Simulation summary

Crystal & Symmetry & Case & Method & Remark & Result \\
\hline
Ac4Bi2O3 & P42/nnm & - & r2SCAN+rVV10 & - & mean atomic volume 28 Å³/atom \\
CoPd2Be15 & P3m1 & spin-orbit: if heavy & DFT-r2SCAN & - & r2SCAN resistivity of a square wire of width 8 nm at 300 K, including any spin-orbit correction 40.5 micro-ohm cm \\
BaLa2NbN4F & I4/mcm & - & DFT-HSE06 & - & calculated bandgap 1.9 eV \\
InZnON & Pca21 & - & DFT-HSE06 & or more & min[E_CB2(k) − E_CB1(k)] for k near the CBM (HSE06) 3 eV \\